Q: What does r2SCAN meta-GGA give for monoclinic Mo2W (C2/m, monoclinic)?
A: The permittivity at 633 nm (ε1) is 3.3 and the permittivity at 633 nm (ε2) is 30.

Q: What does r2SCAN meta-GGA give for Mg3InSn2 (Cmmm)?
A: The permittivity at 633 nm (ε1) is -12 and the permittivity at 633 nm (ε2) is 23.

Task: estimate the r2SCAN meta-GGA result for Ca4Ag3In (R-3m).
Answer: permittivity at 633 nm (ε1) -6.0 and permittivity at 633 nm (ε2) 4.1

Q: What does r2SCAN meta-GGA give for tetragonal Ag3CoY4 (P4/mmm, tetragonal)?
A: The permittivity at 633 nm (ε1) is -1.3 and the permittivity at 633 nm (ε2) is 8.1.